crystal	symmetry	system	functional	remark	result
CoNi2Sn4	C2/m, monoclinic	(110) face, 11.3 Å thick film	PBEsol	-	density of states N(E) averaged over approximately EF ± 0.2 eV 0.667 states/eV per atom
ZrNiAl-type LaPdSn	-	-	r2SCAN	-	formation energy -0.99 eV per atom
Sb4Te3	R-3m, rhombohedral	Cr at the Sb position (Cr_{Sb}) (3-fold site), 1 out of 16	PBE0	doubtful	theoretical max. energy gap near EF 0.482 eV; theoretical highest occupied to lowest unoccupied eigenvalue gap 0.482 eV
BaMgAg	P4/nmm, tetragonal	-	r2SCAN+D4	-	density of states N(E) averaged over approximately EF ± 0.4 eV 0.718 states/eV per atom
In2PSb	P3m1	-	r2SCAN+SOC	-	density of states N(E) averaged over approximately EF ± 0.4 eV 0.047 states/eV per atom
YPd2Al3	P6/mmm	-	PBEsol	-	density of states N(E) averaged over approximately EF ± 0.4 eV 0.419 states/eV per atom
ordered ZnS0.4Te0.6	I-4m2, tetragonal	-	HSE12s	-	theoretical electronic band gap 2.17 eV
Pt4Ni3Ga	I4/mmm	-	PBEsol	-	speed of sound (shear waves, polycrystal) 2.367 km/s; ΘD (elastic) 334.7 K